Calculated properties

## H/Si(100)-(2×1) (1 H per dimer atom, then H → Br at 6.8 nm⁻²), recoil ejection of SiBr from the surface, recoil: 16.44 eV to whole SiBr, direction: outward normal, Si-Si bonds to surface: 3, depth of group's Si below highest atom: 2.10 Å, cell: 1.18 nm², temperature: 0 K, one trajectory
r²SCAN molecular dynamics results
restoring force on SiBr at 9.62 fs: 3.37 eV/Å
restoring force on SiBr at 19.75 fs: 4.61 eV/Å
restoring force on SiBr at 30.22 fs: 4.14 eV/Å
restoring force on SiBr at 43.05 fs: 2.01 eV/Å
restoring force on SiBr at 54.62 fs: 1.72 eV/Å
restoring force on SiBr at 66.84 fs: 1.72 eV/Å